Simulation summary

Compound & Space group & Method & Spectral reflectance R(λ) at 450 nm [%] & Spectral reflectance R(λ) at 550 nm [%] & Spectral reflectance R(λ) at 633 nm [%] & Spectral reflectance R(λ) at 650 nm [%] \\
\hline
TcCeSi & Pnma & r2SCAN meta-GGA & 52 & 55 & 56 & 57 \\
cubic praseodymium dihydride & - & r2SCAN meta-GGA & 29 & 27 & 21 & 20 \\
Ba2Pt6SiB & R-3m & r2SCAN meta-GGA & 49 & 51 & 50 & 51 \\
Pu$_2$N$_2$Te & I4/mmm & r2SCAN meta-GGA & 32 & 29 & 30 & 32 \\
RhNiTe$_4$ & P2/m & r2SCAN+rVV10 & 57 & 61 & 61 & 61 \\
RuCoZrSc & P4mm & r2SCAN meta-GGA & 52 & 48 & 47 & 47 \\
SnAu$_7$Sr$_2$ & P$\bar{4}$m2 & r2SCAN meta-GGA & 44 & 60 & 61 & 61 \\
Bi$_2$Ga$_2$Zn & P4/mbm & r2SCAN meta-GGA & 82 & 85 & 86 & 86 \\
Rh$_2$AgSe$_4$ & Fd$\bar{3}$m & r2SCAN meta-GGA & 47 & 43 & 40 & 40 \\
Y2Au3Ga4Al & P-4m2 & r2SCAN meta-GGA & 49 & 54 & 55 & 56 \\
Ni$_5$CaSi$_3$ & Cmcm & r2SCAN meta-GGA & 51 & 56 & 60 & 59 \\
Pd$_3$Se & Cmcm & r2SCAN meta-GGA & 53 & 57 & 55 & 55 \\
Bi$_2$NiNb$_4$ & I4/mcm & r2SCAN meta-GGA & 52 & 54 & 55 & 55 \\
RuLaGeF & P4/nmm & r2SCAN meta-GGA & 33 & 41 & 42 & 41 \\
Pd$_3$IrSc$_2$Ge$_4$ & P$\bar{4}$m2 & r2SCAN meta-GGA & 50 & 56 & 57 & 57 \\
HfTaRu2 & P4/mmm & r2SCAN meta-GGA & 52 & 49 & 43 & 43 \\